First-principles data

An In atom (with a share of the trapped electrons; neighbours O at 2.06, 2.09, 2.11 and 2.25 Å; nearest metal In at 2.85 Å; 6.52 Å from the defect) at interstitial H (charge -1; as a hydroxyl; nearest metals In at 2.5 Å, In at 2.5 Å, In at 2.6 Å, In at 2.8 Å and In at 3.2 Å) in amorphous In-Ga oxide (In:Ga = 3:1) was studied in HSE06 on r2SCAN geometries (remark: such values missed their lab check, which had only other elements; a learned potential made the glass; metals trap two of the electrons, and in HSE06 such forms are almost never as stable as charge +1; includes a lasting rearrangement of the glass), where its QCC C_Q for In-115 equals -267 MHz and its EFG tensor asymmetry equals 0.48. Within binary-encounter-Bethe (BEB) theory on G0W0 levels//ωB97X-D3(BJ), gaseous CH2NHMe (name: methylaminomethyl radical) (remark: not checked against measurements) is found to have an E(σ_max) for electron-impact ionization of 74 eV. Within r2SCAN, H trapped at a vacancy of Nb in tetragonal Nb₄N₃ [I4/mmm] (lowest in energy of the symmetry-distinct Nb sites) (remark: not checked against measurements) is found to have a common logarithm of the vacancy content per matrix atom that puts half of the H in H–vacancy complexes at 100 °C of -3.7, a common logarithm of the vacancy content per matrix atom that puts half of the H in H–vacancy complexes at 400 °C of -2.5 and a common logarithm of the vacancy content per matrix atom that puts half of the H in H–vacancy complexes at 800 °C of -1.9. Within PBE0-D3(BJ)/SMD//B3LYP-D4 with no outer waters, the aqueous conversion of [Hg(NO3)2(H2O)4] (distorted octahedral, singlet, ligand bound by 2 O) to [Hg(NO3)2(H2O)2] (seesaw, singlet, ligand bound by 2 O) (balanced by liquid water; ligand, in any protonation state: nitrate) (remark: not checked against measurements) is found to have a standard-state Gibbs free energy change (25 °C) of -16.4 kJ/mol. An ordered monolayer of the phosphonic acid C10H6F17O3P (R-PO(OH)2 → RPO3H* + H*, R = 1H,1H,2H,2H-perfluorodecyl, H* on a surface anion) on bare tetragonal SrTiO3(001), SrO-ended (2.2 molecules/nm², 2 per cell) was studied in rev-vdW-DF2 (remark: this kind of calculation missed its lab check; such changes were mostly too negative; protons moved, so the layer isn't quite the equation's product; includes a rearrangement of the surface), where its work function shift ΔΦ on coating (vacuum-level step, excluding band bending) equals 2.39 eV. Within r2SCAN+rVV10, wurtzite-structure ZnO with 12.5% cation-site occupancy by gallium and 6.25% charge-compensating metal-site vacancies (unstressed, disorder represented by a single Zn₃₉Ga₆O₄₈ quasirandom cell) (remark: not checked against measurements) is found to have a static dielectric tensor component ε11 = ε22 at constant strain (3 ∥ c) of 8.54 and an εzz (static, z ∥ c) at constant strain of 9.83. Within PBEsol, the band of the O-H stretch of OH bonded to Hf (the highest in wavenumber of 3 such; one mode per cell) at the reacting site before the step Hf-O-H* + SiMe3(NMe2) → Hf-O-SiMe3* + HNMe2 (earlier: HfCl4 binds at O-H and loses Cl as HCl, then H2O replaces the grafted group's Cl with OH, releasing HCl (three times)) on α-cristobalite SiO2(101) with 4.9 single silanols per nm² (1.6 nm² cell) is found to have a ⟨d⟩ of the stretching bonds of 0.964 Å. Within HSE06, P_W defect in a free-standing 2H-WS₂ monolayer (remark: such sites, shapes and spins missed their lab check) is found to have a d(P–S) to the nearest neighbour at q = +1 of 2.18 Å, a Bader (QTAIM) charge of the P atom, q = +1 of 0.81 e, a total spin moment, charge state 0 of 1 Bohr magnetons, a d(P–S) to the nearest neighbour at q = 0 of 2.19 Å, a Bader (QTAIM) charge of the P atom, q = 0 of 0.79 e and a total spin moment, charge state -1 of 0.0 Bohr magnetons.